DFT results

optB88-vdW gives Ge substituting for Cu (Ge_Cu) in infinite-layer CuCaO2 (1 out of 8) a density of states within about 0.4 eV of the Fermi level of 0.130 states/eV per atom.
SevenNet-0 (machine-learned potential) predicts that Si substituting for Sb (Si_Sb) in trigonal InSb [P3m1, No. 156] (1 out of 18) has a substitution energy of 0.84 eV.
r2SCAN gives Ga substituting for Au (Ga_Au) in tetragonal SnAuPt6 [P4/mmm, No. 123] (1 out of 4) a density of states within about 0.4 eV of the Fermi level of 0.805 states/eV per atom.
r2SCAN predicts that P substituting for B in BaIrRhB2 [I-4m2] (1 in 10) has a substitution energy of -1.19 eV.
HSE06 gives tetragonal Zn5PdPt4 [P4/mmm, No. 123] (remark: doubtful: it includes the strain energy of another functional's geometry) a formation energy of -0.73 eV per atom.
PBEsol predicts that a two-dimensional crystal of Sn3TaS6Se2 has a density of states within about 0.4 eV of the Fermi level of 0.168 states/eV per atom.
HSE06 predicts that a tetragonal PtFr2H2(100) slab [I4/mmm, No. 139] (t_film = 8.8 Å) has an ionization energy of 2.35 eV.
LDA gives monoclinic ordered MoSe0.5Te1.5 [Cm, No. 8] (remark: doubtful: it includes the strain energy of another functional's geometry) a formation energy of -0.39 eV per atom.
HSE06 predicts that a neutral H interstitial (H_i) in double perovskite PtCoLa2O6 (40 atoms per supercell, pure elements as reference) (remark: doubtful: it includes the strain energy of another functional's geometry) has a formation energy of 1.85 eV.
r2SCAN predicts that Ni substituting for Zn (Ni_Zn) (5-fold site) in orthorhombic Zn3AgAu4Sr2 [C222, No. 21] (1 out of 9) has a lattice constant a of 6.390 Å, a lattice constant b of 6.397 Å, a lattice constant c of 10.54 Å, a mean distance from the doped site to its 5 nearest neighbours of 2.555 Å and a change in volume per atom of -1.218 %.
PET-MAD-S 1.6 (machine-learned potential) predicts that a monoclinic Cd2Pb2S3Te(010) slab [Cm, No. 8] (t_film = 10.2 Å) (remark: doubtful: the cells may differ in a second way, such as a distortion that only some of them made, so their differences needn't come from the stated change) has a surface energy of 0.34 J/m².
v2-sregTM gives Mg2InGa [P4/mmm] a density of states within about 0.4 eV of the Fermi level of 0.373 states/eV per atom.